Simulation summary

Within r²SCAN, Hf (hafnium) (space group P6$_{3}$/mmc) (under uniaxial tension along [10$\bar{1}$0], all other stress components relaxed) (remark: past the first instability in r2SCAN) is found to have an E$_{strain}$ at tensile strain ε = 7.5% of 52.4 meV per atom, an E$_{strain}$ at tensile strain ε = 10% of 86.8 meV per atom, an E$_{strain}$ at tensile strain ε = 12.5% of 124.3 meV per atom, an E$_{strain}$ at tensile strain ε = 15% of 163.6 meV per atom, an E$_{strain}$ at tensile strain ε = 17.5% of 204.5 meV per atom and an E$_{strain}$ at tensile strain ε = 20% of 246.5 meV per atom. Sb$_{2}$Te$_{3}$ (antimony telluride) (space group R$\bar{3}$m) (tetradymite structure, tensile loading in the [2$\bar{1}$$\bar{1}$0] direction, all other stress components relaxed to zero) was studied in r2SCAN+rVV10 (remark: past the first instability in r2SCAN+rVV10), where its E$_{strain}$ at tensile strain ε = 20% equals 142.4 meV per atom, its E$_{strain}$ at tensile strain ε = 22.5% equals 172.2 meV per atom, its E$_{strain}$ at tensile strain ε = 24.2% equals 193.3 meV per atom, its E$_{strain}$ at tensile strain ε = 25% equals 203.5 meV per atom, its E$_{strain}$ at tensile strain ε = 25.6% equals 211.1 meV per atom and its E$_{strain}$ at tensile strain ε = 26.2% equals 218.6 meV per atom.